Calculated properties

Zr3Cu4Ga2 in P-62m was studied in LDA, where its DOS within ~0.2 eV of E_F equals 0.584 states/eV per atom. Within HSE12s, tetragonal VAu in P4/nmm (at 16 gigapascals) is found to have a DOS within ~0.2 eV of E_F of 0.542 states/eV per atom, a spin polarisation of the electronic states near the Fermi level of -33.96 % and a maximum spin magnetic moment on a single atom of 1.419 μB. Within r2SCAN, orthorhombic TiNbN₂ in Pmma is found to have a DOS within ~0.2 eV of E_F of 0.470 states/eV per atom. Ba2SrRuO6 in I4/m (-1% biaxial strain in the (001) plane) was studied in PBEsol (remark: not the ground state), where its DOS within ~0.2 eV of E_F equals 0.520 states/eV per atom, its spin polarisation of the electronic states near the Fermi level equals 89.61 %, its maximum spin magnetic moment on a single atom equals 1.045 μB, its E_strained − E_unstrained equals 1.708 meV atom⁻¹ and its average of the two in-plane principal stresses (tension taken as positive) equals -1.960 GPa. Within HSE06, hexagonal Sr₃ZnGa₃Si₂ in P6̄2m is found to have a DOS within ~0.2 eV of E_F of 0.245 states/eV per atom. Within HSE06, cubic Ni₂MgSb in Fm3̄m is found to have a DOS within ~0.2 eV of E_F of 0.292 states/eV per atom and an avg. Fermi velocity v_F of 8.921 10⁵ m/s. rhombohedral In₄Se₃ in R3̄m was studied in vdW-DF3-opt1, where its DOS within ~0.2 eV of E_F equals 0.428 states/eV per atom. Within PBEsol, tetragonal Y₂CoPtB in P4/mmm is found to have a DOS within ~0.2 eV of E_F of 0.622 states/eV per atom, a Hill-averaged shear modulus G_H of 41.08 GPa, a Young's modulus E in the Hill approximation of 110.1 GPa, an elastic tensor component C11 of 204.0 GPa, an elastic tensor component C12 of 59.86 GPa and an elastic tensor component C13 of 51.60 GPa. Within r2SCAN+SOC, rhombohedral ordered Si₀.₅Sn₀.₅ in R3̄m is found to have a DOS within ~0.2 eV of E_F of 0.177 states/eV per atom. rhombohedral Sr₂CuZn in R3m (+1.2% uniaxial deformation along [112̄0]) was studied in r2SCAN+SOC, where its DOS within ~0.2 eV of E_F equals 0.668 states/eV per atom and its avg. Fermi velocity v_F equals 5.202 10⁵ m/s. Within r2SCAN+D4, rhombohedral SrGa₃ in R3̄m is found to have a DOS within ~0.2 eV of E_F of 0.295 states/eV per atom and an avg. Fermi velocity v_F of 8.037 10⁵ m/s. Within WC, tetragonal La₃MgN in P4/mmm is found to have a DOS within ~0.2 eV of E_F of 0.897 states/eV per atom. hexagonal ZrAuIn in P6₃mc was studied in optB88-vdW, where its DOS within ~0.2 eV of E_F equals 0.302 states/eV per atom. monoclinic GeSbAs₂ in Cm was studied in HISS, where its DOS within ~0.2 eV of E_F equals 0.307 states/eV per atom and its avg. Fermi velocity v_F equals 9.902 10⁵ m/s. Within HSE06, trigonal NbSn₂S₂Se₄ in P3m1 is found to have a DOS within ~0.2 eV of E_F of 0.144 states/eV per atom. TaAl2 in Cmcm was studied in TM, where its DOS within ~0.2 eV of E_F equals 0.328 states/eV per atom. tetragonal MoRh in P4/mmm was studied in PBEsol, where its DOS within ~0.2 eV of E_F equals 0.512 states/eV per atom, its avg. Fermi velocity v_F equals 7.328 10⁵ m/s, its Hill-averaged shear modulus G_H equals 160.2 GPa, its Young's modulus E in the Hill approximation equals 407.8 GPa, its energy relative to the Pmma phase equals 16.30 meV atom⁻¹ and its ν_H equals 0.273. Within HISS, ScZrN2 in P4/mmm is found to have a DOS within ~0.2 eV of E_F of 0.175 states/eV per atom and an avg. Fermi velocity v_F of 10.92 10⁵ m/s. cubic YHfPdCu in F4̄3m was studied in WC, where its DOS within ~0.2 eV of E_F equals 0.802 states/eV per atom and its avg. Fermi velocity v_F equals 3.563 10⁵ m/s. cubic Al₂ScZn in F4̄3m (at the lattice parameters of Mg₂ScZn) was studied in HISS+SOC (remark: doubtful), where its DOS within ~0.2 eV of E_F equals 0.706 states/eV per atom and its avg. Fermi velocity v_F equals 6.697 10⁵ m/s. Within SOGGA11, tetragonal Hf₃Cu₂ in I4/mmm (at 4 gigapascals) is found to have a DOS within ~0.2 eV of E_F of 0.787 states/eV per atom. PtAl7 in C2/m was studied in TM, where its DOS within ~0.2 eV of E_F equals 0.334 states/eV per atom. HgCd2Sn2Te5 in Imm2 was studied in HSE06 (remark: doubtful), where its DOS within ~0.2 eV of E_F equals 0.211 states/eV per atom. Within LDA, WSnS2Se2 in P-6m2 is found to have a DOS within ~0.2 eV of E_F of 0.318 states/eV per atom.